Simulation summary

[DFT-r2SCAN] ZnTi3N2 (P63/mmc), (10-10) surface, ending in 0.5 Zn (out of ZnTi) over Ti (out of TiN), N (out of TiN), Zn0.5Ti (out of ZnTi) and TiN: E_vac − EF = 3.34 eV
[r2SCAN+rVV10] SnBa2SbSe5(100) (Cmc2_1), terminated by SnBa2SbSe5 over SnBa2SbSe5: E_vac − EF = 4.56 eV
[DFT-r2SCAN] VCr2Te4(001) (C2/m), terminated by Te over V: E_vac − EF = 5.08 eV
[DFT-r2SCAN] η-Zn2Mg(10-11) (P6_3/mmc), terminated by 2 Zn over Zn: E_vac − EF = 4.42 eV
[DFT-r2SCAN] YZr2N3 (I4/mmm), (001) surface, ending in ZrN over ZrN: E_vac − EF = 1.99 eV
[r2SCAN+rVV10] PtLa4Te2S(001) (P2/m), terminated by half a plane of Te over La: E_vac − EF = 4.55 eV
[DFT-r2SCAN] WMo2Al (Ama2), (010) surface, ending in 2 Al over WMo: E_vac − EF = 4.28 eV
[DFT-r2SCAN] AgMg11La(110) (C2/m), terminated by Mg over Mg3Ag: E_vac − EF = 3.74 eV
[DFT-r2SCAN] η-Cu2In (P63/mmc), (21-30) surface, ending in 2 Cu over CuIn: E_vac − EF = 4.50 eV
[DFT-r2SCAN] Fe2As (P4/nmm), (100) surface, ending in Fe2As over Fe2As: E_vac − EF = 4.50 eV
[DFT-r2SCAN] Mo3N2 (R-3m), (10-11) surface, ending in N over Mo: E_vac − EF = 4.50 eV
[DFT-r2SCAN] SnAg3(111) (Fm-3m), terminated by Sn over Ag: E_vac − EF = 4.56 eV